{"compound": "bare amorphous HfO2", "system": "etch step CF4(g) → CF3 (on 1 O) + F (on 1 Hf) (CF4 breaking its C-F bond), 1.19 nm² cell", "method": "transition-state theory on rev-vdW-DF2//r²SCAN+rVV10", "remark": "not checked against measurements; one patch of a glass that a learned potential made", "log10 r (r in s⁻¹ per free site) from the gas phase at 1 Torr, 25 °C": -19.1, "log10 r (r in s⁻¹ per free site) from the gas phase at 1 Torr, 250 °C": -10.0, "log10 r (r in s⁻¹ per free site) from the gas phase at 1 Torr, 600 °C": -4.9, "log10 of the surface reaction rate constant in s⁻¹ at 25 °C, from the adsorbed state": -13.0, "log10 of the surface reaction rate constant in s⁻¹ at 250 °C, from the adsorbed state": -2.2, "log10 of the surface reaction rate constant in s⁻¹ at 600 °C, from the adsorbed state": 3.6}
{"compound": "β-Si3N4(0001) with mixed NH2 (6.0 per nm²) and NH (6.0 per nm²) termination", "system": "reaction N-Hf(C5H5)(NMe2)2* + NH3 → N-Hf(C5H5)(NH2)(NMe2)* + HNMe2 (co-reactant's ligand exchange; following N-H* + HfCp(NMe2)3 → N-Hf(C5H5)(NMe2)2* + HNMe2; the grafted Hf is bonded to one NH of the surface), slab model with a 1.50 nm² lateral cell", "method": "transition-state theory on r²SCAN+rVV10", "remark": "this method missed its lab check on barriers", "log10 r (r in s⁻¹ per free site), from the gas phase at 1 Torr and 100 °C": -2.5, "log10 r (r in s⁻¹ per free site), from the gas phase at 1 Torr and 200 °C": -1.6, "log10 r (r in s⁻¹ per free site), from the gas phase at 1 Torr and 300 °C": -0.9, "log10 r (r in s⁻¹ per free site), from the gas phase at 1 Torr and 400 °C": -0.4, "log10 of the surface reaction rate constant in s⁻¹, starting from the adsorbed state, at 100 °C": 3.1, "log10 of the surface reaction rate constant in s⁻¹, starting from the adsorbed state, at 200 °C": 4.9}
{"compound": "stepped H-covered Si(001)-(2×1) with SB steps of the nonrebonded type", "system": "reaction Ge2H6(g) + H* → GeH3* + GeH4(g) (exchange with a surface group; the molecule's Ge atom gives one of its own H atoms to the leaving group, and takes the surface's) at a surface Si atom at a step's edge, slab model with a 4.73 nm² lateral cell", "method": "transition-state theory on RPBE//r²SCAN+rVV10", "remark": "not checked against measurements", "log10 r (r in s⁻¹ per free site), from the gas phase at 1 Torr and 400 °C": -9.3, "log10 r (r in s⁻¹ per free site), from the gas phase at 1 Torr and 600 °C": -6.4, "log10 r (r in s⁻¹ per free site), from the gas phase at 1 Torr and 800 °C": -4.5, "log10 r (r in s⁻¹ per free site), from the gas phase at 1 Torr and 1000 °C": -3.2}
{"compound": "α-cristobalite SiO2(101) with 4.9 F atoms per nm²", "system": "ligand transfer F* + Hhfac → hfac* + HF, which hands hfac to a top Si atom (originally bonded to 3 O and 1 F), periodic surface cell, 1.63 nm² in area", "method": "transition-state theory on rev-vdW-DF2//r²SCAN+rVV10", "remark": "r2SCAN+rVV10 missed its lab check on barriers; the products lie above the transition state", "log10 r (r in s⁻¹ per free site) from the gas phase at 1 Torr, 150 °C": -12.2, "log10 r (r in s⁻¹ per free site) from the gas phase at 1 Torr, 250 °C": -10.1, "log10 r (r in s⁻¹ per free site) from the gas phase at 1 Torr, 350 °C": -8.6, "log10 of the surface reaction rate constant in s⁻¹ at 150 °C, from the adsorbed state": -3.4, "log10 of the surface reaction rate constant in s⁻¹ at 250 °C, from the adsorbed state": -0.6, "log10 of the surface reaction rate constant in s⁻¹ at 350 °C, from the adsorbed state": 1.3}
{"compound": "Si(001)-2×1 with H background coverage around the reaction site and one Sn surface atom at the nearest like site not bonded to that site", "system": "reaction Si2H6(g) → SiH3* + SiH3* (dissociative adsorption) at the two atoms of one dimer (bare Si and bare Si), slab model with a 2.36 nm² lateral cell", "method": "transition-state theory on RPBE//r²SCAN+rVV10", "remark": "r2SCAN+rVV10 missed its lab check on barriers", "log10 r (r in s⁻¹ per free site), from the gas phase at 1 Torr and 400 °C": -3.3, "log10 r (r in s⁻¹ per free site), from the gas phase at 1 Torr and 600 °C": -2.0, "log10 r (r in s⁻¹ per free site), from the gas phase at 1 Torr and 800 °C": -1.2, "log10 r (r in s⁻¹ per free site), from the gas phase at 1 Torr and 1000 °C": -0.5}
{"compound": "Cl-terminated Ge(100)-(2×1), one Cl per dimer atom", "system": "etch step H(g) → H (on its neighbour Ge), with the surface's Ge-Ge parted (the first reaction of H• near the Ge-Ge back bond of (*Ge)2(*GeCl)GeCl), periodic surface cell, 1.28 nm² in area", "method": "transition-state theory on HSE06-D3(BJ)//r²SCAN+rVV10 with a ωB97M-V cluster correction", "remark": "r2SCAN+rVV10 missed its lab check on barriers; a lower path may exist; another bond may react more easily; semilocal DFT tends to lower or remove radicals' barriers; the saddle may be that of another motion", "log10 r (r in s⁻¹ per free site) from the gas phase at 1 Torr, 25 °C": 4.8, "log10 r (r in s⁻¹ per free site) from the gas phase at 1 Torr, 250 °C": 5.1, "log10 r (r in s⁻¹ per free site) from the gas phase at 1 Torr, 600 °C": 5.3}
{"compound": "H-precovered Ge0.875Sn0.125(001)-(2×1), reaction site excepted, under −1.9% epitaxial strain to match Ge", "system": "reaction SiHCl3(g) → SiHCl2* + Cl* (dissociative adsorption) at the two atoms of one dimer (bare Ge and bare Ge), slab model with a 2.56 nm² lateral cell", "method": "transition-state theory on rev-vdW-DF2//r²SCAN+rVV10", "remark": "r2SCAN+rVV10 missed its lab check on barriers; a barrierless path may exist; one random arrangement of the alloy", "log10 r (r in s⁻¹ per free site), from the gas phase at 1 Torr and 300 °C": -1.2, "log10 r (r in s⁻¹ per free site), from the gas phase at 1 Torr and 400 °C": -0.9, "log10 r (r in s⁻¹ per free site), from the gas phase at 1 Torr and 500 °C": -0.6, "log10 of the surface reaction rate constant in s⁻¹, starting from the adsorbed state, at 300 °C": 7.2, "log10 of the surface reaction rate constant in s⁻¹, starting from the adsorbed state, at 400 °C": 7.8, "log10 of the surface reaction rate constant in s⁻¹, starting from the adsorbed state, at 500 °C": 8.3}
{"compound": "pristine α-Al2O3(0001)", "system": "etch step *Al + *OH + HBr(g) → *Al-Br + H2O(g) (HBr turning OH into H2O; once the site has reacted with 1 HBr), simulation box with 1.37 nm² in-plane area", "method": "transition-state theory on HSE06-D3(BJ)//r²SCAN+rVV10", "remark": "not checked against measurements; the barrier may be largely the molecule's release from another site; the products lie above the transition state", "log₁₀ of the barrier-crossing rate (s⁻¹ per free site) from the gas phase at 600 °C and 1 Torr": 3.8, "log10 k (k in s⁻¹, reaction from the adsorbed state, 25 °C)": 0.6, "log10 k (k in s⁻¹, reaction from the adsorbed state, 250 °C)": 5.8, "log10 k (k in s⁻¹, reaction from the adsorbed state, 600 °C)": 8.5}
{"compound": "Si0.5Ge0.5(100)-(2×1) with one F per dimer atom", "system": "etch step (*Ge)(*GeF)(*Si)SiF + HF(g) → (*Ge)(*Si)SiF2 + *GeHF (HF breaking the Si-Ge dimer bond), initial bond lengths at one Si site: Si–F 1.59 Å, Si–Si 2.36 Å, Si–Ge 2.39 and 2.47 Å, cell area 1.22 nm²", "method": "transition-state theory on r²SCAN+rVV10", "remark": "this method missed its lab check on barriers; one random arrangement of the alloy", "log10 r (r in s⁻¹ per free site) from the gas phase at 1 Torr, 25 °C": -10.8, "log10 r (r in s⁻¹ per free site) from the gas phase at 1 Torr, 250 °C": -4.9, "log10 r (r in s⁻¹ per free site) from the gas phase at 1 Torr, 600 °C": -1.6, "log10 of the surface reaction rate constant in s⁻¹ at 25 °C, from the adsorbed state": -8.6, "log10 of the surface reaction rate constant in s⁻¹ at 250 °C, from the adsorbed state": 0.6, "log10 of the surface reaction rate constant in s⁻¹ at 600 °C, from the adsorbed state": 5.5}
{"compound": "fluorinated wz-ZnO(10-10), 11.9 F nm⁻²", "system": "ligand transfer F* + SiCl4 → Cl* + SiFCl3, which hands Cl to a top Zn atom (originally bonded to 4 F and 1 O), periodic surface cell, 1.34 nm² in area", "method": "transition-state theory on HSE06-D3(BJ)//r²SCAN+rVV10", "remark": "r2SCAN+rVV10 missed its lab check on barriers; the surface is metastable, as it has a lower form", "log10 r (r in s⁻¹ per free site) from the gas phase at 1 Torr, 150 °C": -0.4, "log10 r (r in s⁻¹ per free site) from the gas phase at 1 Torr, 250 °C": -0.1, "log10 r (r in s⁻¹ per free site) from the gas phase at 1 Torr, 350 °C": 0.1, "log10 of the surface reaction rate constant in s⁻¹ at 150 °C, from the adsorbed state": 4.5, "log10 of the surface reaction rate constant in s⁻¹ at 250 °C, from the adsorbed state": 5.9, "log10 of the surface reaction rate constant in s⁻¹ at 350 °C, from the adsorbed state": 6.8}
{"compound": "Si(001)-2×1 with H background coverage around the reaction site and one As surface atom at the nearest like site not bonded to that site", "system": "reaction Si2H6(g) → SiH3* + SiH3* (dissociative adsorption) at the two atoms of one dimer (bare Si and bare Si), As without H, 2.36 nm² supercell", "method": "transition-state theory on rev-vdW-DF2//r²SCAN+rVV10", "remark": "r2SCAN+rVV10 missed its lab check on barriers", "log10 r (r in s⁻¹ per free site), from the gas phase at 1 Torr and 400 °C": 1.3, "log10 r (r in s⁻¹ per free site), from the gas phase at 1 Torr and 600 °C": 1.5, "log10 r (r in s⁻¹ per free site), from the gas phase at 1 Torr and 800 °C": 1.7, "log10 r (r in s⁻¹ per free site), from the gas phase at 1 Torr and 1000 °C": 1.9, "log10 of the surface reaction rate constant in s⁻¹, starting from the adsorbed state, at 400 °C": 9.2, "log10 of the surface reaction rate constant in s⁻¹, starting from the adsorbed state, at 600 °C": 10.0}
{"compound": "F-terminated m-ZrO2(-111) (18.0 F nm⁻²)", "system": "ligand transfer F* + Si(CH3)4 → CH3* + SiF(CH3)3, which hands CH3 to a top Zr atom (originally bonded to 5 F and 3 O), periodic surface cell, 1.33 nm² in area", "method": "transition-state theory on ωB97M-V//r²SCAN+rVV10", "remark": "r2SCAN+rVV10 missed its lab check on barriers; a higher saddle may lie on the way; a lower path may exist; other bonds change too; the products lie above the transition state; the starting site has a lower form; the surface is metastable, as it has a lower form", "log10 r (r in s⁻¹ per free site) from the gas phase at 1 Torr, 150 °C": -13.0, "log10 r (r in s⁻¹ per free site) from the gas phase at 1 Torr, 250 °C": -10.4, "log10 r (r in s⁻¹ per free site) from the gas phase at 1 Torr, 350 °C": -8.7, "log10 of the surface reaction rate constant in s⁻¹ at 150 °C, from the adsorbed state": -7.0, "log10 of the surface reaction rate constant in s⁻¹ at 250 °C, from the adsorbed state": -3.6, "log10 of the surface reaction rate constant in s⁻¹ at 350 °C, from the adsorbed state": -1.3}